Q: What does RPBE give for off-center O on the Si site in cubic CoSi2 (Fm-3m) (remark: not checked against measurements)?
A: The formation energy above that of the most favorable O site, at the Co-rich extreme where the formation energy of a native defect falls to zero is 1.22 eV, the formation energy above that of the most favorable O site, at the Si-rich extreme where the formation energy of a native defect falls to zero is 2.41 eV and the formation energy above that of the most favorable O site, for chemical potentials at the middle of their allowed range is 1.73 eV.

Q: What does transition-state theory on optB88-vdW//r2SCAN+rVV10 give for the reaction O-H* + MoO2Cl2 → O-MoO2Cl* + HCl at a full inhibitor layer of hexafluoroacetylacetone (enol) (bound by Hhfac + OH* → C5HO2F6* + H2O; 2.7 per nm²), less one molecule per cell, on OH-terminated amorphous Al2O3 (7.2 OH nm⁻²) (1.11 nm² periodic slab, gas held at 10 Pa) (remark: not checked against measurements; one patch of a glass that a learned potential made; the slab has a lower form; with estimated vibrations)?
A: The Arrhenius activation energy at 400 °C, relative to the adsorbed state is 0.72 eV, the log10 of the rate constant from the adsorbed state in s⁻¹ at 400 °C is 7.8, the common logarithm of the rate coefficient for the reverse process (per second) at 400 °C is 11.1 and the log10 of the reactive sticking coefficient at 400 °C is -6.2.

Q: What does LAK with a full core hole on r2SCAN geometries give for an O atom (neighbours Ga at 1.82 Å (which has 3 O), Ga at 1.89 Å (4 O), In at 2.22 Å (5 O); 2.98 Å from the defect) at an O vacancy (charge +2; the missing O was bonded to 1 Ga and 2 Zn; nearest metals Ga at 2.5 Å, Zn at 2.8 Å, Zn at 2.9 Å, In at 3.0 Å and Ga at 3.7 Å) in underdense amorphous InGaZnO4 of density 4.75 g/cm³ (broadening of 1 eV, energy axis shifted so the ZnO peak matches experiment) (remark: such values missed their lab check; a learned potential made the glass)?
A: The rising-edge energy at 0.25 Mb in the O K-edge absorption spectrum is 531.76 eV, the centroid energy of the O K-edge absorption spectrum between 528 and 548 eV is 538.45 eV, the photon energy of the 1st of 4 absorption maxima at the oxygen K edge is 532.9 eV, the O K-edge NEXAFS peak energy (2nd peak out of 4) is 536.4 eV, the O K-edge XAS peak energy E_peak (3rd of 4) is 539.5 eV and the O K-edge XAS peak position (4th of 4 peaks) is 544.1 eV.

Q: What does HSE06 ΔSCF give for an O atom (bonded to 2 Si at 1.60 to 1.61 Å with an angle of 162°; 6.0 Å into the amorphous SiO2 from the interface at the N face (000-1) of GaN) in a stack of polar-oriented GaN with SiO2 overlayers (remark: atoms' shifts narrowly missed their lab check; one small model of the interface)?
A: The O 1s core-level shift with respect to the mean binding energy in the a-SiO2 interior is -0.04 eV.

Task: estimate the HSE06-D3//r2SCAN+rVV10 result for HCHO adsorbed on β-Si3N4(0001) with 6.0 NH2 and 6.0 NH per nm² (coverage 0.67 per nm², reacted: CH4NO (with NH2 from the surface, on Si)) (remark: not checked against measurements; other products may be lower).
Answer: energy of reactive adsorption from the gas phase, negative for exothermic adsorption -1.31 eV

Task: estimate the r2SCAN meta-GGA result for an In atom (bonded to 5 O at 2.08 to 2.26 Å) in amorphous mixed oxide of indium, gallium and zinc in the atomic proportions 5:1:6 (undefected host, quenched structure no. 2) (remark: such values missed their lab check, which had only other elements; a learned potential made the glass).
Answer: ¹¹⁵In C_Q 222 MHz and electric field gradient asymmetry parameter 0.52

Q: What does HSE06 hybrid DFT give for Ag at an interstitial site (Ag_{i}) in alpha-quartz SiO2 (charge +2, spin 1/2, about C2 symmetry, nucleus: O with 2 Si at 1.57 to 1.63 Å, 4.16 Å from the atom with the most spin, mean of 2 alike)?
A: The ¹⁷O principal hyperfine coupling constant (smallest in magnitude) is 0.80 MHz, the ¹⁷O principal hyperfine coupling constant (middle by magnitude) is 1.08 MHz, the ¹⁷O principal hyperfine coupling constant (largest in magnitude) is -3.94 MHz and the core-polarization contribution to the ¹⁷O isotropic hyperfine coupling constant is 1.34 MHz.

Task: estimate the r2SCAN on r2SCAN+rVV10 geometries result for (Sc_Al, V_N) defect pair at the 180° domain wall parallel to (21-30) in hexagonal wurtzite AlN (IDB*, kink density 1 per 2.5 cells, wall displacement via kink migration, defect charge state q = +1, located at (0.333, 0.667, 0) and (0.667, 0.333, 0) in the non-polar reference (parent) cell, wall coverage one per 82 Å²) (remark: not checked against measurements; uncorrected for its images' field, which can attract the wall).
Answer: barrier to the wall stepping through the defect in the more favorable direction 0.216 eV, energy barrier for the domain wall to step through the defect in the harder direction 0.219 eV, E_a for domain-wall motion past the defect (overall, easy direction) 1.405 eV and overall barrier to wall passage through the defect, higher-barrier direction 1.417 eV

Task: estimate the r2SCAN ΔSCF on r2SCAN+rVV10 geometries result for a C atom (in CH3; bonded to 3 H, and to In of the surface) of reacted GaMe3 (split into C2H6Ga (on P) and CH3 (on In)) on clean InP(110) (adsorbed at a surface density of 0.68 × 10¹⁴ per cm²) (remark: its lab check passed, but had no case like this; other products may be lower).
Answer: C 1s binding energy (referenced to the vacuum level of the adsorbate-free surface, calibrated to one measured line) 287.89 eV

Task: estimate the PBE0-D3(BJ)//ωB97X-D3(BJ) result for the gas-phase dissociation GaF3(SMe2) → GaF3 + Me2S (remark: not checked against measurements).
Answer: bond cleavage energy at 0 K 1.36 eV

Task: estimate the r2SCAN meta-GGA result for Sc/Ta co-substituted Pca2₁ HfO2 (Sc on 6.25% of cation sites, Ta on 6.25% of cation sites) (unstressed, one Hf28Sc2Ta2O64 SQS, uniform polarization inversion, SA-type oxygen displacement across the cation planes, Pbcm structure on the path) (remark: the same calculation in r2SCAN+rVV10 missed its lab check; real films switch at far lower fields).
Answer: intrinsic switching field from the maximum slope of the energy path, forward 18.4 MV/cm and intrinsic coercive field from the maximum slope of the switching path, backward 18.2 MV/cm

Q: What does ωB97M-V//ωB97X-D3(BJ) give for gaseous Ni(OH)(acac) (name: (acetylacetonato)(hydroxo)nickel) (remark: not checked against measurements; spin-contaminated)?
A: The vertical IP is 8.92 eV.

Task: estimate the r2SCAN+rVV10 result for a 4-atom Au cluster on Ta(110) (lowest form found, unreacted with the surface) (remark: this method missed its lab check).
Answer: average adatom–adatom binding energy per atom of the cluster, isolated-adatom reference (positive = attractive) -0.02 eV, detachment energy of one atom to an isolated adatom 0.00 eV, formation energy per atom with respect to bulk metal -0.92 eV, cohesive energy per atom of the adsorbed cluster, including its bonding to the surface, vs. free atoms (positive = bound) 4.74 eV and fragmentation energy, N → 2 + 2 atoms, both fragments adsorbed 0.05 eV

Q: What does r2SCAN+rVV10 give for wz-Al0.67Sc0.33N with a cation-site In concentration of 12.5% (fully relaxed, single Al26Sc16In6N48 SQS)?
A: The effective coordination number around N is 3.7 and the mean bond length around N is 1.972 Å.

Q: What does DFT (PBEsol) give for ordered As-for-Si substitution (1 per 8 Si sites) in Si (Fd-3m) (cell formula Si7As, SG P-43m, charge 0, tensile axis [111], other σ_ij = 0)?
A: The tensile Cauchy stress σ at a strain of 1% is 1.03 GPa, the tensile Cauchy stress σ at a strain of 2.5% is 2.64 GPa, the tensile Cauchy stress σ at a strain of 5% is 5.45 GPa, the tensile Cauchy stress σ at a strain of 7.5% is 8.55 GPa, the tensile Cauchy stress σ at a strain of 10% is 11.1 GPa and the tensile Cauchy stress σ at a strain of 12.5% is 12.8 GPa.

Task: estimate the transition-state theory on optB88-vdW//r2SCAN+rVV10 (no better than guessing on published processes) result for the initial uptake of (1,3-cyclohexadiene)(p-cymene)ruthenium after the inhibitor aniline (100 Pa; a full layer wherever it stays) on bare Ru(0001) versus methylated amorphous SiO2 (a model of SiOCH), with 2.8 Si-CH3 and 1.4 OH per nm² (precursor at 10 Pa) (remark: r2SCAN+rVV10 missed its lab check on sticking probabilities; first steps on ideal surfaces, not a film's selectivity; one patch of a glass that a learned potential made; the limits are for a further step that takes 1 s or no time; the slab may have a lower form; this approach missed its lab check on selectivity; uptake on Ru(0001) may be too high; uptake on SiOCH is rough).
Answer: lower bound on log10 of the ratio of uptake rates, Ru(0001) to SiOCH, at 150 °C 3.7, lower bound on log10 of the ratio of uptake rates, Ru(0001) to SiOCH, at 250 °C 3.1, lower bound on log10 of the ratio of uptake rates, Ru(0001) to SiOCH, at 350 °C 2.7, upper bound on log10 of the uptake-rate ratio, Ru(0001) to SiOCH, at 150 °C 9.4, upper bound on log10 of the uptake-rate ratio, Ru(0001) to SiOCH, at 250 °C 10.2 and upper bound on log10 of the uptake-rate ratio, Ru(0001) to SiOCH, at 350 °C 10.7

Task: estimate the DD-r2SCAN result for Cu at an interstitial site (Cu_{i}) in baddeleyite-type HfO2 (net magnetization 1 μB (q = +2), 0 μB (q = +1)) (remark: the host also self-traps holes; such values missed their lab check).
Answer: classical (Franck-Condon) emission energy for radiative hole capture at charge +1 1.06 eV and vertical optical transition energy for hole ionization at q = +2 4.54 eV

Task: estimate the transition-state theory on ωB97M(2)//PBE0-D3(BJ) result for the gas-phase reaction Sb(NiPr2)3 → Sb(NHiPr)(NiPr2)2 + propene (remark: not checked against measurements).
Answer: log10[k∞(200 °C)/s⁻¹] -16.8, log10[k∞(300 °C)/s⁻¹] -11.5 and log10[k∞(400 °C)/s⁻¹] -7.8

Q: What does ωB97M-V//ωB97X-D3(BJ) give for the gas-phase dissociative electron attachment e⁻ + InMe(nPr) → InMe⁻ + nPr (remark: not checked against measurements)?
A: The reaction threshold energy from thermochemistry at 0 K is 0.83 eV.

Task: estimate the r2SCAN meta-GGA result for an O atom (bonded to 3 Ga at 1.85 to 1.98 Å) (the lower in coupling of 2 such) in amorphous Ga2O3 (defect-free, quenched sample 3) (remark: such values missed their lab check; a learned potential made the glass).
Answer: nuclear quadrupole coupling constant C_Q of ¹⁷O -3.49 MHz and electric field gradient asymmetry parameter 0.74

Task: estimate the r2SCAN+rVV10 result for Ni_3 on Ru(0001)-(2×2)-O (0.25 ML, hcp sites) (most stable horizontal arrangement) (remark: the slab's magnetism may be an artefact).
Answer: smallest Ni-Ni separation within the cluster 2.34 Å, nearest-neighbour distance to surface O 1.92 Å, total Bader charge of the cluster 0.76 e, cluster-projected net spin moment, Hirshfeld scheme 2.1 μ_B and adhesion energy from a single-point free-cluster reference at the supported geometry (positive if bound) 7.79 eV

Q: What does one-shot HSE06 on r2SCAN+rVV10 orbitals and geometries give for a free-standing (110) film of 10 cation layers cut from monoclinic (P21/c) Hf0.5Zr0.5O2 (Hf and Zr in alternate planes, bare) (remark: not checked against measurements)?
A: The surface energy (mean of both faces) is 1.45 J/m², the energy above the bulk monoclinic (P21/c) polymorph is 344.8 meV per cation and the energy of the uncleaved crystal above the bulk monoclinic phase (space group P21/c) is 0.1 meV per cation.

Task: estimate the r2SCAN meta-GGA result for the APB on (110) in cubic BN (F-43m) (offset in-plane from the ideal structure, biaxially tensile-strained by 2% parallel to the plane) (remark: not checked against measurements).
Answer: fault energy per unit area 5814 mJ/m²

Task: estimate the PBE0-D3(BJ) result for gaseous BH2(vinyl).
Answer: electric dipole moment 1.33 D, HOMO eigenvalue -8.51 eV, calculated HOMO-LUMO separation 6.41 eV, zero-point vibrational energy (ZPVE) 164.7 kJ mol⁻¹, standard absolute molar entropy, 298 K 265 J/(mol K) and harmonic ν̃ of the most intense IR band 2653 cm⁻¹

Task: estimate the transition-state theory on r2SCAN+rVV10 result for the reaction MoCl5 → MoCl4* + Cl* at a full inhibitor layer of trimethoxy(phenyl)silane (bound by SiPh(OMe)3 → SiC9H13O3* + ½ H2; 1.3 per nm²), less one molecule per cell, on clean tungsten (110) surface (1.48 nm² periodic slab, gas held at 10 Pa) (remark: not checked against measurements; an unconfirmed saddle; other bonds change too; the product can fall back, so it assumes a further step that takes 1 s; with estimated vibrations).
Answer: log10 of net reaction events per site per second at 250 °C, disregarding competing reactions 0.2, log10 of net reaction events per site per second at 400 °C, disregarding competing reactions 0.4 and log10 of net reaction events per site per second at 550 °C, disregarding competing reactions 0.5

Task: estimate the LAK ΔSCF on r2SCAN geometries result for the metal atom (of those within 4 Å) whose 1s level changes most at an O vacancy (charge +2) in amorphous Ga-Zn oxide (Ga:Zn = 5:1) (remark: not checked against measurements; a learned potential made the glass; without the cell's charged background, about 0.2 eV higher per unit of positive charge; some sites include a lasting rearrangement of the glass).
Answer: Ga 2p BE shift vs. the defect-free film's Ga mean (average of 7 Ga sites) 0.65 eV, Ga 2p XPS binding-energy shift from the element's average in the defect-free film (lowest of 7 sites occupied by Ga) -0.21 eV and highest Ga 2p core-level shift among 7 Ga sites, relative to the mean Ga 2p binding energy of the defect-free film 1.16 eV

Task: estimate the PBE0-D3(BJ)//ωB97X-D3(BJ) (ωB97X-V for some structures) result for the gas-phase reaction of Ru(C6H6) with HCl giving the oxidative-addition product RuH(C6H6)Cl (remark: the same calculation in ωB97M-V missed its lab check on transition metals' reaction enthalpies).
Answer: ΔH_r(T = 298 K) -222.9 kJ mol⁻¹

Q: What does DFT (PBEsol) give for diffusion of the Si self-interstitial along the coincidence interface of B20 CoSi(001) with Ru(0001) (5:15 surface cells in registry, relative rotation 11.6°, ruthenium strained by 2.5% and -1.4%) (remark: the same calculation in r2SCAN missed its lab check; an idealized interface; not relaxed in its magnetic state; the defect's lowest form includes an antisite, and might come apart; the interface was relaxed in a higher electronic state)?
A: The lowest activation energy for migration along the boundary minus that in the bulk is 1.26 eV and the migration barrier in the easiest direction minus the bulk's, plus the segregation energy is -3.71 eV.

Q: What does LAK give for oxygen vacancy defect in an amorphous Al2O3 capacitor with top and bottom Mo(110) electrodes (in amorphous Al2O3, 3.3 Å from the outermost electrode layer at interface 2, site with 3 Al nearest neighbours, areal density 8.9×10¹³ cm⁻²) (remark: one site in one model; unstable Bader basins)?
A: The Bader charge transfer from defect to electrode, in electrons gained by the electrode is 0.99.

Task: estimate the ωB97M-V//ωB97X-D3(BJ) result for the gas-phase dissociative ionization e⁻ + NHEt → NEt + H⁺ + 2 e⁻ (parent molecule: ethylaminyl radical) (remark: not checked against measurements).
Answer: reaction threshold energy from thermochemistry at 0 K 17.09 eV

Task: estimate the LAK on r2SCAN geometries result for an O atom (bonded to 3 In and 1 Zn; 3.34 Å from the defect) at an O vacancy (charge 0; the missing O was bonded to 2 In and 1 Zn; nearest metals In at 1.4 Å, In at 2.1 Å, Zn at 2.2 Å, In at 3.2 Å and Zn at 3.3 Å) in amorphous mixed oxide of indium, gallium and zinc in the atomic proportions 5:1:3 (remark: such values missed their lab check; a learned potential made the glass).
Answer: nuclear quadrupole coupling constant C_Q of ¹⁷O 3.06 MHz

Task: estimate the PBE0-D3(BJ) result for the gas-phase reaction La(mmp)3 → La(mmp)2 + mmp (mmp: 1-methoxy-2-methyl-2-propoxo) (remark: not checked against measurements; the functionals disagree widely).
Answer: ΔH_diss(298 K) of the bond 496.1 kJ mol⁻¹ and ΔS_rxn at 298 K and 1 bar 209 J/(mol K)